Task: estimate the PBE+D3(BJ) result for hexagonal ordered VS1.5Se0.5 in P-6m2, no. 187 (P-6m2 configuration, 20% heteroatomic pairs).
Answer: theoretical density 4.474 g/cm^3, nearest-neighbor distance averaged over all atoms 2.361 Å, unit cell dimension a 3.173 Å and c 23.58 Å

Q: What does LAK give for orthorhombic Pb2Si in Imm2, no. 44 ([100] axis strained uniaxially by +0.75%)?
A: The V/N is 36 Å³/atom.

Task: estimate the DFT-r2SCAN result for Mg2Cr2Nb2O9 in C2.
Answer: total magnetic moment per atom 0.5 μB/atom

Task: estimate the rVV10 result for rhombohedral ReSSe in R3m, no. 160.
Answer: K0 46 GPa

Q: What does PET-OMat-S (machine-learned potential) give for Ru4Pd in P-3m1?
A: The K0 is 259 GPa.

Q: What does SevenNet-l3i5 (machine-learned potential) give for rhombohedral ordered In0.5Al0.5P0.5Sb0.5 in R3m, no. 160 (under biaxial strain of -2% in the (0001) plane)?
A: The frequency of the lowest Γ-point optical mode (negative values denote imaginary frequencies) is 62.49 cm⁻¹.

Task: estimate the DFT-PBE result for orthorhombic TiSnSr2O6 in Pmm2, no. 25 (using the Ba2SnTiO6 cell parameters).
Answer: theoretical Eg (direct) 2.461 eV

Q: What does DFT-r2SCAN give for tetragonal AlGa2As2P in I-4m2, no. 119?
A: The conduction-band effective mass is 0.10 m_e.

Q: What does DFT-PBE give for monoclinic V2TiTaO8 in Cm, no. 8 (remark: doubtful: it includes the strain energy of another functional's geometry)?
A: The E_form is -2.7 eV atom⁻¹.

Task: estimate the DFT (LDA) result for rhombohedral GaAuPAs in R3m, no. 160.
Answer: E_form 0.1 eV atom⁻¹

Task: estimate the DFT (LDA) result for monoclinic Cu3Ni2 in C2/m, no. 12.
Answer: V/N 10 Å³/atom

Task: estimate the PET-OMAD-S (machine-learned potential) result for Ca3CdO4 in Cmmm (-0.5% uniaxial strain along [100]).
Answer: frequency of the lowest Γ-point optical mode (negative values denote imaginary frequencies) 107.1 cm⁻¹

Task: estimate the DFT-PBE result for double perovskite Ba2MgTeO6 (using the MgPb2TeO6 cell parameters).
Answer: nearest-neighbor distance averaged over all atoms 2.142 Å and ⟨dNN⟩ (Ba site, 12-fold coordination) 2.855 Å

Task: estimate the DFT-PBE result for orthorhombic Mo2WTa3 in Amm2, no. 38 (uniaxial [010] strain of -2.25%, laterally clamped).
Answer: theoretical band gap 0.0 eV

Task: estimate the DFT-r2SCAN result for cubic AlRuLa2O6 in Fm-3m, no. 225.
Answer: density of states within about 0.2 eV of the Fermi energy 0.434 states/eV per atom

Q: What does DFT-PBEsol give for monoclinic Sn2Ni3Sb2 in Cm, no. 8?
A: The shortest Ni–neighbor distance in the first coordination shell is 2.501 Å and the maximum distance from Ni to its first-shell neighbors is 2.836 Å.